Q: What does PBEsol at r2SCAN's lattice give for Al on Y's site next to interstitial O in cubic Y2O3 (space group Ia-3) (charge -2, C1 symmetry)?
A: The ⟨d(Al–O)⟩ over 3 O neighbors of the defect Al is 1.793 angstrom and the length of the shortest O–Al bond at the defect center is 1.760 angstrom.